Within r²SCAN+rVV10//rev-vdW-DF2, the reaction RuCp2* → Ru(cyclo[CCHCHCHCH])(Cp)* + H* on Ru(10-15) precovered with 11.8 H per nm² (A = 1.69 nm²) (remark: the same calculation in rev-vdW-DF2 missed its lab check on clean surfaces' barriers; it binds differently on the clean surface) is found to have an energy of the transition state less that on the clean surface, both relative to the gas of 1.60 eV.

Within r²SCAN with half a core hole, an O atom (neighbours Ga at 1.79 Å (which has 4 O), In at 2.15 Å (6 O), In at 2.16 Å (6 O); 3.67 Å from the defect) at an O vacancy (charge 0; the missing O was bonded to 1 In and 2 Zn; nearest metals In at 1.2 Å, Zn at 2.3 Å, Zn at 2.4 Å, In at 3.0 Å and Zn at 3.1 Å) in amorphous In-Ga-Zn oxide (In:Ga:Zn = 2:1:3) (remark: such values missed their lab check; a learned potential made the glass; includes a lasting rearrangement of the glass) is found to have a shift of the onset of the O K-edge absorption (relative to the same atom without the defect) of -0.31 eV and a shift of the centroid of the O K-edge absorption (relative to the same atom without the defect) of 0.03 eV.

Within r2SCAN, a Zn atom (bonded to 4 O; 3.89 Å from the defect) at an O vacancy (charge 0; the missing O was bonded to 2 Ga and 2 Zn; nearest metals Ga at 1.5 Å, Ga at 1.6 Å, Zn at 2.5 Å, Zn at 2.8 Å and Zn at 3.3 Å) in amorphous mixed oxide of indium, gallium and zinc in the atomic proportions 1:1:4 (remark: such values missed their lab check; a learned potential made the glass; includes a lasting rearrangement of the glass) is found to have a quadrupole coupling C_Q of ⁶⁷Zn of -11.2 MHz and a field-gradient asymmetry η of 0.76.

Within r²SCAN+rVV10, the NbOI2 monolayer (NbOI2 structure type) (+2% uniaxial strain along the halogen-bridged direction with the perpendicular axis clamped, polar-start relaxation) (remark: not checked against measurements) is found to have a lattice constant along the metal-oxygen chain axis of 3.894 Å, a lattice constant along the halogen-bridged axis of 7.661 Å, a thickness between its outer atomic planes of 4.56 Å, a metal dimerization (long minus short metal-metal distance across the halogen bridges) of 1.304 Å, an in-plane 2D polarization of 110 pC/m and an effective charge of a metal atom over its polar displacement of 9.6 e.

Within r2SCAN, layered hexagonal (held flat) AlN with Mg on 8.33% of the cation sites and Si on 8.33% of the cation sites (clamped to the wurtzite phase's (0001) plane at -1% biaxial strain, one quasi-random Al40Mg4Si4N48 cell) (remark: not checked against measurements) is found to have a lattice constant a of 3.082 Å and a lattice constant c of 4.495 Å.

Within PBEsol, iron at the coincidence boundary joining the (110) planes of molybdenum and body-centred cubic tantalum (1 solute per 0.63 nm², 9:8 surface unit cell match, twist angle 19.5°, Ta strain 1.1% and 1.1%) (remark: the same calculation in r2SCAN missed its lab check; an idealized interface, with no sites tried inside the Ta; an atom of the conductor has entered the other material) is found to have a Rice-Wang change in the work of separation per solute atom (negative if embrittling) (solute on the Mo fracture surface) of 0.02 eV.

The Si–Y complex (Si_La–Y_La) in hexagonal La2O3 (P-3m1, trigonal) (charge 0, spin 1/2, about Cs symmetry, nucleus: La with 7 O at 2.39 to 2.88 Å, 3.69 Å from the atom with the most spin, mean of 2 alike) was studied in PBEsol on HSE06 geometries (remark: this charge is never the stable one; the isotropic part lacks core polarization), where its isotropic ¹³⁹La hyperfine coupling a equals 30.5 MHz and its axial ¹³⁹La hyperfine coupling b (A∥ = a + 2b) equals 9.43 MHz.

Rh substituting for Mg in rock-salt MgO (charge state +1) was studied in r2SCAN, where its Bader charge of O (mean over 6 atoms 2.1 Å from the defect's centre) equals -1.47 e, its Bader charge of Mg (mean over 9 atoms 3.0 Å from the defect's centre) equals 1.67 e and its Bader charge of Mg (mean over 2 atoms 4.2 Å from the defect's centre) equals 1.67 e.